Calculated properties

With PBE+U, we obtain for Eu2BO3I (space group P2_1/c) a maximum local spin moment of 6.730 Bohr magnetons.